Computed values

We ran r2SCAN, of the electrons alone, at long wavelengths on Li3N3Cl2 (space group C2/m) and found that its refractive index is 1.659 and its birefringence is 0.222.
We ran PBEsol on RuYAsO (space group P4/nmm) and found that its resistivity at 300 K is 28.1 μΩ cm.
When BeTi3N4 (space group R3m) is calculated with r²SCAN, the density is 4.72 g/cm³, the cohesive energy is 6.30 eV/atom and the states at Fermi level is 0.27 per eV per atom.
When BiNaCs2 (space group P63/mmc) is calculated with r2SCAN+rVV10, the volume is 46.5 Å³/atom.
We ran r2SCAN+D4 on V2HgO6 (space group C2/m) and found that its density is 6.03 g/cm³ and its energy above competing phases is -15 meV/atom.
We ran r²SCAN on CaPt2Ge2 (space group I4/mmm) and found that its volume is 19.0 Å³/atom.
We ran r²SCAN on Zr2V3Os (space group R-3m) and found that its volume is 16.5 Å³/atom.
When Tl2O (space group P-3m1) is calculated with DD-r2SCANH with spin-orbit coupling, the theoretical band gap is 0.73 eV.
When GaCu2Ca2 (space group Immm) is calculated with r2SCAN, for the best-conducting or the mean polarisation, the energy of the lowest plasmon for the best-conducting or the mean polarisation is 3.23 eV.
When AlB2-type Zn2Sc is calculated with r2SCAN+rVV10, the spin polarisation of the current, negative for the minority spin is 0.0 %, the root-mean-square Fermi velocity is 6.27 10⁵ m/s, the lowest plasma frequency of any direction is 4.98 eV, the resistivity times mean free path is 9.9 10⁻¹⁶ Ω m², the resistivity times mean free path, along the best axis is 6.9 10⁻¹⁶ Ω m² and the resistivity times mean free path, along the worst axis is 12.8 10⁻¹⁶ Ω m².
We ran DD-r2SCANH with spin-orbit coupling on GaLaBa2O5 (space group Ama2) and found that its theoretical band gap is 6.29 eV.
When PtMgLiSi (space group F-43m) is calculated with linear response in PBEsol, the electron-phonon coupling λ is 0.52.
When ScSiS (space group P4/nmm) is calculated with r²SCAN, the formation energy is -1.29 eV/atom.
We ran r²SCAN on Ca3Pt (space group Cmcm) and found that its share of sunlight that a flat surface absorbs is 37 %, its plasmonic quality −ε1/ε2 at 633 nm is 0.92, its reflectance at 633 nm is 66 %, its transmittance of daylight through a film 10 nm thick is 50 %, its contrast of the reflectance between polarisations at 633 nm is 13 points and its mean ε2 of the transitions between bands from 800 to 2500 nm is 31.8.
We ran r2SCAN with the coupling to phonons on Sn3Li (space group Pm-3m) and found that its Sommerfeld coefficient γ in r2SCAN is 10.78 mJ/(mol K²).
When Cs3Au3Hg (space group P-62m) is calculated with optB86b-vdW, the volume is 42.0 Å³/atom.
Experiment gives InHf2C (P63/mmc) a band gap of 0 eV (211 MAX phase, a metal, no gap). We ran r2SCAN+rVV10 on InHf2C MAX phase and found that its theoretical band gap is 0.00 eV.
We ran r2SCAN+rVV10 on Ca2Ba2CTe2 (space group I4/mmm) and found that its formation energy is -1.14 eV/atom.
When Mg3Li2As3 (space group I-4m2) is calculated with r²SCAN, the formation energy is -0.70 eV/atom.
Experimentally, NaOH (Cmcm) has a density of 2.03 g/cm³. We ran r²SCAN on orthorhombic NaOH and found that its density is 2.09 g/cm³ and its energy above competing phases is 9 meV/atom.
When CdMgLi2Sb2 (space group P-4m2) is calculated with HSE06, the theoretical least direct gap is 1.59 eV, the density is 4.44 g/cm³ and the energy above competing phases is 2 meV/atom.
We ran the learned potential PET-MAD, at its own relaxed structure and not DFT's on AgTh2Si3 (space group P-6m2) and found that its volume in a learned potential, at its own relaxed structure is 21.24 Å³ per atom, its formation energy in a learned potential, at its own relaxed structures is -0.616 eV per atom and its energy above rivals in a learned potential, at its own relaxed structures is -5 meV per atom.
When Au2Th2ON (space group P-4m2) is calculated with the learned potential PET-MAD, at its own relaxed structure and not DFT's, the volume in a learned potential, at its own relaxed structure is 20.45 Å³ per atom, the formation energy in a learned potential, at its own relaxed structures is -1.882 eV per atom and the energy above rivals in a learned potential, at its own relaxed structures is 86 meV per atom.
When KPb2Br5 (monoclinic, P21/c) is measured, the density is 5.619 g/cm³. When KPb2Br5 (space group I4/mcm) is calculated with r2SCAN+rVV10, the density is 5.75 g/cm³, the energy above competing phases is -10 meV/atom and the cohesive energy is 3.12 eV/atom.
We ran DD-RSH-CAM with spin-orbit coupling on Cs2GeBr2F4 (space group I4/mmm) and found that its theoretical band gap is 7.27 eV.
We ran r²SCAN on InFe8Zr3 (space group P-4m2) and found that its root-mean-square Fermi velocity is 2.51 10⁵ m/s and its excess of the majority spin's squared plasma frequency over the minority's is 1.6 eV².
When delta-TaN is calculated with r2SCAN, from the optical spectrum, the plasma energy of the free electrons is 10.99 eV.
We ran r²SCAN on Ga2K (space group Imma) and found that its energy above competing phases is 99 meV/atom.
When GaTeI (space group Pnnm) is calculated with r2SCAN+D4, the density-of-states mass of the electrons is 0.98 mₑ, the electrons' least distance to the next band, among the states near their edge is 0.00 eV, the electron mass in the lightest direction is 0.23 mₑ, the electron mass in the heaviest direction is 1.35 mₑ, the electrons' distance to the next band at their edge is 0.12 eV and the density-of-states mass of the holes is 2.29 mₑ.
When NiLiSi2 (space group Cmcm) is calculated with PBE, the magnetic moment is 0.00 μB/atom.
When Ca2La3Ge3 (space group P63/mcm) is calculated with r²SCAN, the spin polarisation of the current, negative for the minority spin is 36 %, the lowest plasma frequency of any direction is 1.16 eV, the highest plasma frequency of any direction is 1.35 eV, the resistivity times mean free path is 120.3 10⁻¹⁶ Ω m², the resistivity times mean free path, along the best axis is 117.8 10⁻¹⁶ Ω m² and the resistivity times mean free path, along the worst axis is 121.6 10⁻¹⁶ Ω m².
We ran r2SCAN+rVV10 on NbLi3O4 (space group P63mc) and found that its magnetic moment is 0.00 μB/atom.